Calculated properties

We ran PET-OMAD-S (machine-learned potential) on Ag2CaSe4Te (Imma, no. 74) and found that its wavenumber of the lowest-lying optical phonon at the Brillouin zone centre (negative if imaginary) is -25.63 cm-1.
We ran r²SCAN on Te replacing S (TeS) in LaPSY (R3m, no. 160) (1 out of 7) and found that its DOS near EF (about ±0.4 eV) is 0.353 states/eV per atom.
We ran HSE on the neutral Sc vacancy (VSc) in CuSc2Y (Cmcm, no. 63) (32-atom cell, μi = μi(pure element)) (remark: doubtful: it includes the strain energy of another functional's geometry) and found that its energy of formation is 2.11 eV.
We ran HSE on As replacing Al (AsAl) (11-fold site) in delta-Al3Ni2 (1 out of 18) (remark: doubtful: it includes the strain energy of another functional's geometry) and found that its energy of substitution is 0.53 eV.
When Mn replacing Ag (MnAg) (3-fold site) in Ag5Bi2O6 (P-31m, no. 162) (1 out of 15) is calculated with MS1 (remark: doubtful: it includes the strain energy of another functional's geometry), the energy of substitution is -3.09 eV.
When the BiMnO4 (110) surface (I41/amd, no. 141) (10.2 Å thick film) is calculated with HLE16, the net spin moment is 0.33 μ_B/atom.
When Nb replacing W (NbW) (site 1 of 3) in S5Se3TaW3 (P3m1, no. 156) (1 out of 9) is calculated with BEEF-vdW (remark: doubtful: it includes the strain energy of another functional's geometry), the energy of substitution is -1.07 eV.
When the Ag6Pt5 (100) surface (C2/m, no. 12) (9.1 Å thick film) is calculated with HSE12 (remark: doubtful: it includes the strain energy of another functional's geometry), the specific surface energy is 1.50 J m-2.
We ran r²SCAN on Ca replacing Sr (CaSr) in AgSiSr (P63/mmc, no. 194) (1 out of 8) and found that its DOS near EF (about ±0.4 eV) is 0.669 states/eV per atom.
We ran HSE on a (100) slab of InMgPt2 (~8 Å slab cut parallel to {110} of the tetragonal parent structure, with Al occupying the outermost In sites) and found that its calculated band gap is 0.00 eV.
We ran r²SCAN on the neutral Ir vacancy (VIr) in Al2Fe2IrRhTi2 (P-4m2, no. 115) (supercell of 32 atoms) and found that its average outward movement of the atoms coordinating the defect site is -0.085 Å and its largest atomic shift in the host crystal is 0.130 Å.
When an ultrathin sheet of AuBr4Tl (C2/m, no. 12) (3 layers thick) is calculated with r2SCAN+rVV10, the cleavage energy is 0.23 J m-2.